DFT results

Within DFT-PBEsol, BeMg₃S₄ (space group I4̄2m) (in the BeCd₃S₄ lattice) is found to have a hole mass (harmonic mean over directions) of 0.626 m_e, a shear modulus (Hill average) of 25.37 GPa, a Young's modulus (Hill average) of 65.37 GPa, an elastic constant C11 of 74.06 GPa and an elastic constant C12 of 40.09 GPa.